Within PBE+D3(BJ), the (0001) surface of SnO2 (space group P3221) (10.4 Å film) is found to have an ionization energy of 7.30 eV. In the lab, SnO2 (P42/mnm) shows an ionisation energy of 7.9 eV (valence band maximum relative to vacuum).
the wurtzite gallium nitride (10-10) surface (space group No. 186) (d_slab = 11.0 Å) was studied in HSE06@PBE, where its ionization energy equals 6.54 eV. When GaN (P63mc) is measured, the ionisation energy is 7.5 eV (p-type; sum of electron affinity and band gap).
The (110) surface of anatase TiO2 (space group I41/amd) (6.7 Å film) was studied in DFT-HSE06, where its ionization energy equals 7.50 eV. In the lab, TiO2 (anatase, I41/amd) shows an ionisation energy of 7.3 eV (valence band maximum relative to vacuum).
The (001) surface of GeSiO4 (space group P21/c) (7.0 Å film) was studied in HSE06@PBE, where its ionization energy equals 8.52 eV.
Within DFT-PBE, the orthorhombic zinc silicon nitride (100) surface (space group No. 33) (d_slab = 10.6 Å) is found to have an ionization energy of 5.51 eV.
A freestanding sheet of hexagonal HfSTe (space group No. 186) (3L) was studied in DFT-r2SCAN (remark: doubtful), where its ionization energy equals 5.45 eV.
the orthorhombic K2PdO2 (010) surface (space group No. 71) (d_slab = 10.5 Å) was studied in DFT (LDA), where its ionization energy equals 2.36 eV.
A freestanding sheet of monoclinic WMo2S3Se3 (space group No. 8) (layer number N = 1) was studied in DFT (LDA) (remark: doubtful), where its ionization energy equals 5.27 eV.
the tetragonal zirconium silicate (100) surface (space group No. 119) (d_slab = 7.4 Å) was studied in HSE06@PBE, where its ionization energy equals 7.08 eV.
Within r2SCAN+D3(BJ), the orthorhombic lanthanum scandate (100) surface (space group No. 62) (d_slab = 5.8 Å) is found to have an ionization energy of 5.55 eV.
Within HSE06@PBE, a (10-10) surface slab of aluminum arsenide (approx. thickness 14 Å, Sb instead of the outermost As) is found to have an ionization energy of 4.75 eV.
Within DFT-PBEsol, the (11-20) surface of Cd2PCl (space group P3m1) (4.3 Å film) is found to have an ionization energy of 5.72 eV.
Within DFT-r2SCAN, a freestanding sheet of trigonal Ge2Al2Se5 (space group No. 164) (2L) is found to have an ionization energy of 5.34 eV.
The (11-20) surface of wurtzite CdTe (space group P63mc) (9.2 Å film) was studied in DFT-PBE, where its ionization energy equals 5.35 eV. As measured, CdTe (F-43m) has an ionisation energy of 5.78 eV.
Within DFT-PBE, the rhombohedral ordered In0.5Al0.5As0.5Sb0.5 (11-20) surface (space group No. 160) (d_slab = 3.9 Å) is found to have an ionization energy of 4.96 eV.
the trigonal ordered Mg0.5Hg0.5Se (11-20) surface (space group No. 156) (d_slab = 4.3 Å) was studied in DFT (LDA), where its ionization energy equals 6.10 eV.
the rhombohedral Li4AgCuSb2 (11-20) surface (space group No. 160) (d_slab = 4.6 Å) was studied in r2SCAN+D4, where its ionization energy equals 3.22 eV.
A freestanding sheet of monoclinic Pt3S2Se4 (space group No. 12) (2L) was studied in rev-vdW-DF2, where its ionization energy equals 5.36 eV.
the trigonal InAl2P2As (11-20) surface (space group No. 156) (d_slab = 8.0 Å) was studied in DFT-PBEsol, where its ionization energy equals 5.50 eV.
the M-yttrium tantalate (010) surface (space group No. 15) (d_slab = 16.6 Å) was studied in PBE0@PBE, where its ionization energy equals 8.74 eV.
A freestanding sheet of rhombohedral PbSnBr6 (space group No. 146) (layer number N = 1) was studied in DFT-r2SCAN (remark: doubtful), where its ionization energy equals 7.28 eV.
the monoclinic InGaAlP3 (010) surface (space group No. 8) (d_slab = 3.9 Å) was studied in DFT-r2SCAN, where its ionization energy equals 5.93 eV.
the chalcopyrite CuTlSe2 (110) surface (d_slab = 6.2 Å) was studied in revPBE, where its ionization energy equals 4.83 eV.
Within DFT-PBE, the tetragonal ordered MgS0.6Te0.4 (100) surface (space group No. 119) (d_slab = 8.6 Å) is found to have an ionization energy of 5.43 eV.